Calculated properties

r2SCAN run on carbon (C) (Fd-3m, no. 227), hydrogen on a lattice site, charge state -1, 2 unpaired electrons, off-center H finished: distance from H to C (the nearest C among the neighbors of H and of its starting site) = 1.07 Å, stretching force constant between H and C (the nearest C among the neighbors of H and of its starting site) = 29.7 eV/Å², distance from H to C (the 2nd to 4th nearest C among the neighbors of H and of its starting site) = 1.94 Å, stretching force constant between H and C (the 2nd to 4th nearest C among the neighbors of H and of its starting site) = 0.4 eV/Å²